Calculated properties

According to RPBE//rev-vdW-DF2, the reaction CHNC* → CH* + CN* on Rh(111) (remark: not checked against measurements) has a reaction energy (each species adsorbed separately) of -0.70 eV.
At the DFT (r2SCAN) level, an O atom (bonded to 3 In and 1 Ga; 3.03 Å from the defect) at an O vacancy (charge 0; the missing O was bonded to 2 In and 1 Ga; nearest metals Ga at 1.6 Å, In at 1.7 Å, In at 2.2 Å, Zn at 3.8 Å and In at 3.9 Å) in amorphous multicomponent oxide with In, Ga and Zn cations in a mole ratio of 2:1:1 (remark: not checked against measurements; a learned potential made the glass; with the core hole its sign may differ) shows an initial-state O 1s binding-energy shift (relative to its element's mean in the defect-free film) of 0.26 eV and an initial-state O 1s binding-energy shift (relative to the same atom without the defect) of 0.09 eV.